formula; space group; experiment; functional; remark; result
trigonal ZrRb₂F₆; P-3m1; -; r²SCAN+D3; -; highest Γ phonon frequency (with NAC) 587 cm^-1
monoclinic VLaO₄; P2₁/c; -; r²SCAN+D3; -; highest Γ phonon frequency (with NAC) 949 cm^-1
Si-I; -; zone-centre LO phonon = 515 cm⁻¹; r²SCAN+rVV10; -; highest Γ phonon frequency (with NAC) 521 cm^-1
wurtzite CdSe; P63mc; zone-centre LO phonon = 217 cm⁻¹ (wurtzite); LDA; -; highest Γ phonon frequency (with NAC) 205 cm^-1
perovskite KCoF3; Pm-3m; -; PBEsol+U, on the crystal relaxed again in that, with a U of 3.32 eV on Co; -; highest Γ phonon frequency (with NAC) 524 cm^-1
spinel Cr₂HgS₄; -; -; vdW-DF-cx; the same as without the splitting, since it is a metal in vdW-DF-cx; highest Γ phonon frequency (with NAC) 376 cm^-1
rhombohedral PbCs₄Br₆; -; -; PBE+D3; -; highest Γ phonon frequency (with NAC) 126 cm^-1
ZnTe; F-43m; zone-centre LO phonon = 205 cm⁻¹ (zincblende, 300 K); HSEsol; -; "highest Γ phonon frequency (with NAC) 210 cm^-1; LO(Γ) frequency 210 cm^-1"